Simulation summary

pristine Ru(0001), reaction [C6H15O3Si]* + Hf(OtBu)4 → OtBu* + [C6H15O3Si]Hf(OtBu)3* (Hf(OtBu)4 = tetrakis(tert-butoxo)hafnium) at a full inhibitor layer of trimethoxy(propyl)silane (bound by Si(nPr)(OMe)3 → SiC6H15O3* + ½ H2; 1.9 per nm²), less one molecule per cell,, cell footprint 1.57 nm² by optB88-vdW//r2SCAN+rVV10 (remark: not checked against measurements; other bonds change too) -> reaction energy to the adsorbed products, relative to the separated reactants -1.78 eV